With r2SCAN+rVV10, we obtain for RbIn4Br5 (space group I4/m) a Rb-site V_zz of -1.50 ×10²¹ V/m², an EFG asymmetry parameter η at the Rb site of 0.00, an absolute value of eQV_zz/h at the rubidium nucleus of 4.84 MHz, a highest ν_NQR(Rb) of 2.42 MHz, an In-site V_zz of -0.93 ×10²¹ V/m² and an EFG asymmetry parameter η at the In site of 0.21.